{"compound": "4H-SiC(0001̄) with an adlayer of H", "system": "reaction Al(CH3)3(g) + H* → Al(CH3)2* + CH4(g) (exchange with a surface group; the two bonds swap partners) at a surface C atom, 0.98 nm² cell", "method": "r²SCAN+rVV10", "change in the cell's outward dipole (at the transition state, from the surface before the step) [e Å]": -0.23, "change in the cell's outward dipole (after the step, with any gaseous product gone, from the surface before the step) [e Å]": -0.12}
{"compound": "MoHF₅(a) → MoF₅(a) + H(a) on the Mo(110) facet", "method": "r²SCAN+rVV10//rev-vdW-DF2", "remark": "the same calculation in rev-vdW-DF2 missed its lab check; the barrier may be too low, as DFT didn't follow the whole path", "activation barrier from the adsorbed reactant [eV]": 0.63}
{"compound": "a-HfO₂ with a surface OH coverage of 6.7 per nm²", "system": "reaction MoO2Cl2 → MoO2Cl* + Cl* at a full inhibitor layer of trimethoxy(propyl)silane (bound by Si(nPr)(OMe)3 + H* → SiC5H13O2* + CH4O; 2.5 per nm²), 1.19 nm² cell", "method": "optB88-vdW//r²SCAN+rVV10", "remark": "not checked against measurements; in the adsorbed product the ligand only bridges to the surface; one patch of a glass that a learned potential made", "reaction energy (from the separated reactants to the adsorbed products) [eV]": -1.11}
{"compound": "gaseous Zn(GeH3)Cl", "system": "name: chloro(germyl)zinc", "method": "ωB97M-V without VV10//ωB97X-D3(BJ)", "remark": "not checked against measurements", "mean static electronic polarizability [Å³]": 11.4}